Formula, Space group, Functional, Result
PbZn5BeIn8Se20, I-4, hybrid DFT (HSE06), calculated smallest direct gap 1.14 eV
Cs₂InAlO₄, C222₁, hybrid DFT (HSE06), calculated smallest direct gap 4.48 eV; calculated electronic band gap Eg with SOC included 4.48 eV; calculated density 5.07 g/cm³; E_hull (compound itself excluded from the hull) 27 meV per atom
GeAs₂O₇, C2, r²SCAN+rVV10, calculated smallest direct gap 3.29 eV
NaLi₂Sr₈Cu₂Si₄Cl₅, P2/m, hybrid DFT (HSE06), calculated smallest direct gap 0.32 eV